Computed values

baddeleyite-type HfO<sub>2</sub>, W<sub>Hf</sub>–V<sub>O</sub> complex, -1 charge state, spin-3/2, at the O site with 3 Hf neighbors at an average distance of 2.08 Å, near-C1 symmetry by HSE06 → total hafnium spin population 0.22 electrons, total oxygen spin population 0.59 electrons, total tungsten spin population 2.19 electrons